{"compound": "SnZnS3", "space_group": "#148", "method": "r2SCAN meta-GGA", "εs": 11.4}
{"compound": "Ag3Rb3Sb2", "space_group": "#166", "method": "r2SCAN meta-GGA", "εs": 11.5}
{"compound": "K2Fr2OBr2", "space_group": "#139", "method": "r2SCAN meta-GGA", "εs": 7.0}
{"compound": "FrLuSe2", "space_group": "P63/mmc", "method": "DFT (PBEsol)", "εs": 13.5}